First-principles data

r²SCAN+rVV10 gives orthorhombic Ca3LaSe4 (Cmmm) a Ca 3d PDOS at EF (states/eV/Ca atom) of 0.25, a La 5d PDOS at EF (states/eV/La atom) of 0.96, a La 4f PDOS at EF (states/eV/La atom) of 0.12 and a Se 4p PDOS at EF (states/eV/Se atom) of 0.035.
r2SCAN predicts that orthorhombic NaCaNbO4 (Cmcm) has an electric field gradient (EFG) Vzz at sodium nuclei of -2.00 ×10²¹ V/m², a (Vxx − Vyy)/Vzz at the Na site of 0.48, a size of the Na NMR quadrupolar coupling CQ of 5.04 MHz, a highest ν_NQR(Na) of 2.61 MHz, an electric field gradient (EFG) Vzz at calcium nuclei of 1.81 ×10²¹ V/m² and a (Vxx − Vyy)/Vzz at the Ca site of 0.94.
r²SCAN+rVV10 predicts that SrCrC (P4/nmm) has an absorption cross section per unit volume of a small sphere in water from 400 to 700 nm of 23 μm²/μm³ and an absorption cross section per unit volume of a small sphere in water from 700 to 1350 nm of 10 μm²/μm³.
r2SCAN predicts that Pd6Cu2Ag (P-6m2) has a cell volume per atom of 14.7 Å3/atom.